First-principles data

Compound & Space group & System & Method & Remark & Result \\
\hline
BiO$_6$ScSr$_2$ & P2$_1$/c, #14 & (010) surface plane, 8.7 Å film & HSE06 hybrid DFT & - & VBM depth below vacuum 6.86 eV \\
As$_2$GaIn & R3, #146 & neutral As vacancy defect (site 1 of 4), 32-atom cell & HSE03 & doubtful & total spin moment per cell 0.250 μ_B; largest single-site spin moment (m$_{max}$) 0.019 μ_B \\
rock-salt SeSn & Fm$\bar{3}$m, #225 & substitutional Mn impurity at the Sn site, 1 in 16 & HSE06 hybrid DFT & doubtful: it includes the strain energy of another functional's geometry & ΔE$_{sub}$ -0.92 eV \\
Fe$_2$O$_3$ & - & film with its surfaces parallel to the (100) planes, about 10 Å thick, with Al for the outermost Fe & HSE06 hybrid DFT & - & magnetic moment per atom 0.27 μ_B/atom \\